Simulation summary

KBaCu3O6 (Immm) by r2SCAN+U → net spin moment 0.00 μB/atom
KAuIn2SeS3 (P3m1) by r2SCAN+rVV10 → V/N 24.3 Å^3/atom